crystal	symmetry	system	theory	remark	result
BeTa₂	I4/mcm, #140	single-crystalline, (111) top surface, in-plane current with I ⟂ [101̄], specularity parameter p = 0 at all surfaces	r2SCAN + a Boltzmann size-effect model	not checked against measurements; its bulk resistivity comes from a calculation that missed its lab check	electrical resistivity at T = 295 K for a square cross-section interconnect line with 5 nm width 60.5 μΩ-cm; electrical resistivity at T = 295 K for a square cross-section interconnect line with 10 nm width 46.5 μΩ-cm; electrical resistivity at T = 295 K for a square cross-section interconnect line with 20 nm width 39.8 μΩ-cm
MoF₂(ads) → MoF(ads) + F(ads) on Mo(110) at a C precoverage of 10.7 nm⁻²	-	surface cell area 1.12 nm²	RPBE//rev-vdW-DF2	the layer has a lower arrangement that the search missed; the surface itself rearranges; the layer rearranges into a higher form than its reference, and a lower one may exist; may include a further rebuilding of the surface; the saddle is mainly another motion than the bond's breaking	transition-state energy relative to that on the clean surface, both referenced to the gas phase -2.62 eV
Si–O bond cleavage in SiF₃-OSiH₃ (a cluster model of SiO₂) by NH₃ in aqueous solution	-	3 additional explicit H₂O, etchant at 1 mol L⁻¹, associative reaction path	ωB97M-V/C-PCM//B3LYP-D4	this method missed its lab check	relative Gibbs energy of TS4 (Si-O bond breaking, 25 °C, separated reactants set to zero) 29.1 kJ mol⁻¹; ΔGPC relative to isolated reactants (T = 25 °C) 5.0 kJ mol⁻¹
gas-phase reaction Cu(triaz) → Cu + triaz	-	triaz: 1,3-diisopropyltriazenido	r2SCAN-D4//PBE0-D3(BJ)	not checked against measurements	bond dissociation enthalpy (BDE) at 298 K 252.2 kJ mol⁻¹